1. ordered Ba0.5Ca0.5MgGe [P-3m1], at 300 K: r2SCAN (remark: metallic, and in good metals electrons carry most of the heat; the lattice part leaves out scattering by electrons, so may be too high) lattice thermal conductivity (kL) 1.1 W/m-K, lattice thermal conductivity κ_pure of isotopically pure material 1.2 W/m-K, lattice thermal conductivity at a grain size of 100 nm 0.96 W/m-K, lattice contribution to the thermal diffusivity 0.77 mm²/s, volumetric heat capacity at constant volume 1.48 MJ/(m³ K), anharmonic phonon linewidth as a percentage of phonon frequency (weighted by heat capacity) 6.9
2. double perovskite Sr2ErRuO6, at 300 K: r2SCAN κL,a 3.2 W/m-K, b-direction phonon thermal conductivity kph 3.3 W/m-K, κph ∥ c 3.4 W/m-K